non-crystalline In-Zn oxide of metal composition In:Zn = 1:2, O atom (neighbours Zn at 2.04 Å (which has 4 O), In at 2.11 Å (5 O), In at 2.19 Å (5 O), In at 2.33 Å (6 O)), quenched, defect-free, sample ID 2, 1 eV broadening applied, energy calibrant: measured ZnO peak
functional: LAK with a full core hole on r2SCAN geometries
remark: such values missed their lab check; a learned potential made the glass
onset of the O K-edge absorption (where the cross-section reaches 0.25 Mb): 531.57 eV
centroid of the O K-edge absorption (over 528 to 548 eV): 538.13 eV
peak energy of the O K-edge absorption (1st of 2 peaks): 533.3 eV
peak energy of the O K-edge absorption (2nd of 2 peaks): 537.6 eV

amorphous 3:1:2 indium-gallium-zinc oxide, O atom (neighbours Zn at 1.95 Å (which has 4 O), In at 2.13 Å (5 O), In at 2.16 Å (5 O), In at 2.17 Å (6 O); 2.59 Å from the defect) at an O vacancy (charge 0; the missing O was bonded to 4 In; nearest metals In at 2.0 Å, In at 2.1 Å, In at 2.2 Å, In at 2.6 Å and Ga at 3.5 Å), 1 eV line broadening, absolute energy scale set by the measured peak of ZnO
functional: r2SCAN with a full core hole
remark: such values missed their lab check; a learned potential made the glass; includes a lasting rearrangement of the glass
onset of the O K-edge absorption (where the cross-section reaches 0.25 Mb): 531.43 eV
centroid of the O K-edge absorption (over 528 to 548 eV): 538.64 eV
peak energy of the O K-edge absorption (1st of 3 peaks): 533.1 eV
peak energy of the O K-edge absorption (2nd of 3 peaks): 535.7 eV
peak energy of the O K-edge absorption (3rd of 3 peaks): 538.3 eV